{"formula": "Co5Fe2", "sg": "No. 12", "case": "dilute-limit Li incorporation", "xc": "DFT (r2SCAN)", "lithium heat of solution [eV]": 0.41, "solution enthalpy ΔH_sol of Li at the solid solubility limit [eV]": 0.41, "ΔV per Li atom [Å³]": -1.2}
{"formula": "Zr4YN6", "sg": "No. 63", "case": "dilute-limit Li incorporation", "xc": "DFT (r2SCAN)", "lithium heat of solution [eV]": -1.01, "solution enthalpy ΔH_sol of Li at the solid solubility limit [eV]": 0.11, "ΔV per Li atom [Å³]": -2.7}
{"formula": "Co6Ge2Si", "sg": "No. 38", "case": "dilute-limit Li incorporation", "xc": "DFT (r2SCAN)", "lithium heat of solution [eV]": -0.47, "solution enthalpy ΔH_sol of Li at the solid solubility limit [eV]": 0.01, "ΔV per Li atom [Å³]": 0.5}
{"formula": "Co10FeB3", "sg": "No. 225", "case": "dilute-limit Li incorporation", "xc": "DFT (r2SCAN)", "lithium heat of solution [eV]": 0.51, "solution enthalpy ΔH_sol of Li at the solid solubility limit [eV]": 0.51, "ΔV per Li atom [Å³]": 0.3}
{"formula": "ScTiN2", "sg": "R-3m", "case": "dilute Li solute", "xc": "DFT (r2SCAN)", "lithium heat of solution [eV]": -1.21, "solution enthalpy ΔH_sol of Li at the solid solubility limit [eV]": 0.26, "ΔV per Li atom [Å³]": -3.3}
{"formula": "Nb4GaC2", "sg": "Cmcm", "case": "dilute Li solute", "xc": "DFT (r2SCAN)", "lithium heat of solution [eV]": 0.76, "solution enthalpy ΔH_sol of Li at the solid solubility limit [eV]": 1.03, "ΔV per Li atom [Å³]": -1.7}
{"formula": "Ir2Co", "sg": "No. 71", "case": "dilute-limit Li incorporation", "xc": "DFT (r2SCAN)", "lithium heat of solution [eV]": -0.15, "solution enthalpy ΔH_sol of Li at the solid solubility limit [eV]": 0.64, "ΔV per Li atom [Å³]": -0.3}
{"formula": "Ti8N5", "sg": "No. 115", "case": "dilute-limit Li incorporation", "xc": "DFT (r2SCAN)", "lithium heat of solution [eV]": 0.70, "solution enthalpy ΔH_sol of Li at the solid solubility limit [eV]": 0.70, "ΔV per Li atom [Å³]": -0.9}